Computed values

crystal; space group; functional; B (hydrostatic compression) [GPa]
Tc2MnB3; Cmcm; r²SCAN, under hydrostatic pressure; 292
AlRbSiS4; I-4, no. 82; r²SCAN, under hydrostatic pressure; 11
Lu4Y2O9; C2/m; r²SCAN+rVV10, under hydrostatic pressure; 169
YZnAsTe; P3m1; r²SCAN+rVV10, under hydrostatic pressure; 63